First-principles data

According to PBEsol, Au3 Cu1 Mn1 (C2/c) has an electronic DOS in a window of about ±0.2 eV centered on the Fermi energy of 0.408 states/eV per atom, a degree of spin polarisation around EF of -24.36 % and a maximum atom-resolved spin moment of 3.892 Bohr magnetons.

At the r2SCAN level, As2 Ba1 Mn1 O8 (C2/m) shows a cell volume per atom of 14.0 A^3/atom.

According to PET-OMat-S (machine-learned potential), L10 iron palladium has a formation energy of -0.06 eV per atom.

According to N12, Co4 Pd1 Sc5 (P4/mmm) (-2% (001) biaxial strain) (remark: doubtful) has a ΔE vs. the undeformed cell of 8.508 meV/atom.